DFT results

Os2Al3 (space group I4/mmm), self-supporting film (orientation (001), thickness 2.12 nm), 15 atomic layers, both faces Al-terminated and cut 1.26 Å above the next Os layer, 300 K, current along [110] by PBEsol + non-self-consistent spin-orbit coupling on rescaled r2SCAN geometries (remark: not checked against measurements) → ballistic conductance per width (Fermi level shifted by -0.2 eV) 21.3 G₀/nm, ballistic conductance per width (Fermi level shifted by -0.1 eV) 17.0 G₀/nm, ballistic conductance per width (Fermi level shifted by +0.1 eV) 12.1 G₀/nm, ballistic conductance per width (Fermi level shifted by +0.2 eV) 10.3 G₀/nm
zirconium disilicide (space group Cmcm), self-supporting film (orientation (010), thickness 3.22 nm), 21 atomic layers, both faces Si-terminated and cut 2.14 Å above the next Zr layer, 300 K, current along [001] by RPBE on rescaled r2SCAN geometries (remark: not checked against measurements) → ballistic conductance per width (Fermi level shifted by -0.2 eV) 17.4 G₀/nm, ballistic conductance per width (Fermi level shifted by -0.1 eV) 17.2 G₀/nm, ballistic conductance per width (Fermi level shifted by +0.1 eV) 17.4 G₀/nm, ballistic conductance per width (Fermi level shifted by +0.2 eV) 16.9 G₀/nm
Ru2Al3 (space group I4/mmm), self-supporting film (orientation (101), thickness 1.86 nm), 31 atomic layers, both faces Al-terminated and cut 0.58 Å above the next Al layer, 300 K, current along [1-1-1] by DFT-r2SCAN (remark: not checked against measurements) → ballistic conductance per width (Fermi level shifted by -0.2 eV) 6.45 G₀/nm, ballistic conductance per width (Fermi level shifted by -0.1 eV) 6.78 G₀/nm, ballistic conductance per width (Fermi level shifted by +0.1 eV) 6.16 G₀/nm, ballistic conductance per width (Fermi level shifted by +0.2 eV) 4.86 G₀/nm
cobalt (space group Fm-3m), self-supporting film (orientation (110), thickness 1.1 nm), 9 atomic layers, 300 K, current along [1-10] by RPBE on rescaled PBEsol geometries (remark: not checked against measurements; a lower magnetic state may have been missed) → ballistic conductance per width (Fermi level shifted by -0.2 eV) 19.8 G₀/nm, ballistic conductance per width (Fermi level shifted by -0.1 eV) 19.6 G₀/nm, ballistic conductance per width (Fermi level shifted by +0.1 eV) 19.6 G₀/nm, ballistic conductance per width (Fermi level shifted by +0.2 eV) 19.6 G₀/nm
platinum (space group Fm-3m), self-supporting film (orientation (111), thickness 1.13 nm), 5 atomic layers, with 7.5 Cl atoms/nm² adsorbed in an ordered layer on the top face, 300 K, current along [10-1] by PBEsol + non-self-consistent spin-orbit coupling (remark: not checked against measurements; the adsorbed atoms are so close that they probably repel and overlap) → ballistic conductance per width 18.1 G₀/nm, ballistic conductance per cross-sectional area 1.24 ×10¹⁵ S/m², ratio to the bulk's ballistic conductance per area 0.703, ratio to the bulk's conductivity (at the same constant relaxation time) 0.465, ratio to the clean film's ballistic conductance (along the same crystal direction) 0.791
tantalum phosphide (space group I4_1md), self-supporting film (orientation (001), thickness 1.14 nm), 8 atomic layers, unlike faces with the top one Ta-terminated, with 9 H atoms/nm² adsorbed in an ordered layer on the top face, 300 K, current along the less conductive in-plane <100> axis by PBEsol + non-self-consistent spin-orbit coupling on rescaled r2SCAN geometries (remark: not checked against measurements) → ballistic conductance per width (Fermi level shifted by -0.2 eV) 5.11 G₀/nm, ballistic conductance per width (Fermi level shifted by -0.1 eV) 4.89 G₀/nm, ballistic conductance per width (Fermi level shifted by +0.1 eV) 3.62 G₀/nm, ballistic conductance per width (Fermi level shifted by +0.2 eV) 2.70 G₀/nm
osmium (space group P6_3/mmc), self-supporting film (orientation (0001), thickness 0.65 nm), 3 atomic layers, with 7.7 F atoms/nm² adsorbed in an ordered layer on the top face, 300 K, current along [11-20] by DFT-r2SCAN (remark: not checked against measurements) → ballistic conductance per width 8.49 G₀/nm, ballistic conductance per cross-sectional area 1.01 ×10¹⁵ S/m², ratio to the bulk's ballistic conductance per area 0.864, ratio to the bulk's conductivity (at the same constant relaxation time) 0.772, ratio to the clean film's ballistic conductance (along the same crystal direction) 0.687
rhenium (space group P6_3/mmc), self-supporting film (orientation (10-11), thickness 0.63 nm), 6 atomic layers, both faces Re-terminated and cut 0.35 Å above the next layer, 300 K, current along [11-2-3] by PBEsol on rescaled r2SCAN geometries (remark: not checked against measurements) → ballistic conductance per width (Fermi level shifted by -0.2 eV) 7.83 G₀/nm, ballistic conductance per width (Fermi level shifted by -0.1 eV) 7.54 G₀/nm, ballistic conductance per width (Fermi level shifted by +0.1 eV) 7.34 G₀/nm, ballistic conductance per width (Fermi level shifted by +0.2 eV) 8.96 G₀/nm
ScAl (space group Pm-3m), self-supporting film (orientation (110), thickness 3.1 nm), 13 atomic layers, 300 K, current along [1-10] by DFT-r2SCAN (remark: not checked against measurements) → ballistic conductance per width 15.3 G₀/nm, ballistic conductance per cross-sectional area 0.382 ×10¹⁵ S/m², ratio to the bulk's ballistic conductance per area 0.987, ratio to the bulk's conductivity (at the same constant relaxation time) 0.831
niobium arsenide (space group I4_1md), self-supporting film (orientation (100), thickness 0.69 nm), 4 atomic layers, with 2.4 F atoms/nm² adsorbed in an ordered layer on the top face, 300 K, current along [001] by PBEsol on rescaled r2SCAN geometries (remark: not checked against measurements; a slightly lower magnetic state may exist) → ballistic conductance per width (Fermi level shifted by -0.2 eV) 0.984 G₀/nm, ballistic conductance per width (Fermi level shifted by -0.1 eV) 1.47 G₀/nm, ballistic conductance per width (Fermi level shifted by +0.1 eV) 1.95 G₀/nm, ballistic conductance per width (Fermi level shifted by +0.2 eV) 1.76 G₀/nm
palladium monosilicide (space group Pnma), self-supporting film (orientation (001), thickness 0.61 nm), 8 atomic layers, both faces Si-terminated and cut 0.73 Å above the next Pd layer, 300 K, current along [010] by PBEsol on rescaled r2SCAN geometries (remark: not checked against measurements) → ballistic conductance per width 5.75 G₀/nm, ballistic conductance per cross-sectional area 0.731 ×10¹⁵ S/m², ratio to the bulk's ballistic conductance per area 1.46, ratio to the bulk's conductivity (at the same constant relaxation time) 1.29
nickel (space group Fm-3m), self-supporting film (orientation (100), thickness 1.73 nm), 10 atomic layers, 300 K, current along [011] by RPBE on rescaled PBEsol geometries (remark: not checked against measurements; a lower magnetic state may have been missed) → ballistic conductance per width (Fermi level shifted by -0.2 eV) 32.7 G₀/nm, ballistic conductance per width (Fermi level shifted by -0.1 eV) 33.7 G₀/nm, ballistic conductance per width (Fermi level shifted by +0.1 eV) 34.5 G₀/nm, ballistic conductance per width (Fermi level shifted by +0.2 eV) 29.7 G₀/nm